Task: estimate the r2SCAN+rVV10 result for non-crystalline silicon lanthanum oxynitride (La/(Si+La) = 0.24, N/(N+O) = 0.48) (remark: a learned potential made the glass).
Answer: mean Born effective charge of lanthanum 3.99 e, mean Born effective charge of nitrogen -2.41 e, mean Born effective charge of oxygen -2.06 e and mean Born effective charge of silicon 3.18 e

Task: estimate the r2SCAN+rVV10 result for non-crystalline Sn0.8Hf0.15In0.05O1.98 (remark: a learned potential made the glass).
Answer: mean Born effective charge of hafnium 4.96 e, mean Born effective charge of indium 3.49 e, mean Born effective charge of oxygen -2.15 e and mean Born effective charge of tin 4.17 e

Q: What does r2SCAN+rVV10 give for amorphous Si52Ca29P11B8 oxide (remark: a learned potential made the glass)?
A: The mean Born effective charge of boron is 2.24 e, the mean Born effective charge of calcium is 2.35 e, the mean Born effective charge of oxygen is -1.67 e, the mean Born effective charge of phosphorus is 3.39 e and the mean Born effective charge of silicon is 3.16 e.

Q: What does r2SCAN+rVV10 give for non-crystalline Te0.44Se0.32Ge0.24 (remark: a learned potential made the glass)?
A: The mean Born effective charge of germanium is 2.38 e, the mean Born effective charge of selenium is -1.58 e and the mean Born effective charge of tellurium is -0.14 e.

Task: estimate the r2SCAN+rVV10 result for amorphous Ge15In15Te70 (remark: a learned potential made the glass).
Answer: mean Born effective charge of germanium 2.14 e, mean Born effective charge of indium 2.98 e and mean Born effective charge of tellurium -1.11 e

Q: What does r2SCAN+rVV10 give for amorphous Hf70Al21Ti9 oxide (remark: a learned potential made the glass)?
A: The mean Born effective charge of aluminum is 3.00 e, the mean Born effective charge of hafnium is 4.95 e, the mean Born effective charge of oxygen is -2.39 e and the mean Born effective charge of titanium is 4.64 e.

Q: What does r2SCAN+rVV10 give for non-crystalline silicon barium boron yttrium oxynitride (Ba/(Si+Ba+B+Y) = 0.06, B/(Si+Ba+B+Y) = 0.05, Y/(Si+Ba+B+Y) = 0.05, N/(N+O) = 0.22) (remark: a learned potential made the glass)?
A: The mean Born effective charge of boron is 2.16 e, the mean Born effective charge of barium is 2.60 e, the mean Born effective charge of nitrogen is -2.03 e, the mean Born effective charge of oxygen is -1.75 e, the mean Born effective charge of silicon is 3.13 e and the mean Born effective charge of yttrium is 3.49 e.

Q: What does r2SCAN+rVV10 give for non-crystalline silicon zirconium strontium magnesium oxynitride (Zr/(Si+Zr+Sr+Mg) = 0.23, Sr/(Si+Zr+Sr+Mg) = 0.16, Mg/(Si+Zr+Sr+Mg) = 0.05, N/(N+O) = 0.54) (remark: a learned potential made the glass)?
A: The mean Born effective charge of magnesium is 2.03 e, the mean Born effective charge of nitrogen is -2.56 e, the mean Born effective charge of oxygen is -2.16 e, the mean Born effective charge of silicon is 3.21 e, the mean Born effective charge of strontium is 2.58 e and the mean Born effective charge of zirconium is 4.44 e.